{"compound": "hexagonal GaSe", "space_group": "P63/mmc", "method": "PBE", "formation enthalpy [eV/atom]": -0.4, "measured": "GaSe (phase not stated): formation enthalpy -38.5 kcal/mol (298 K)"}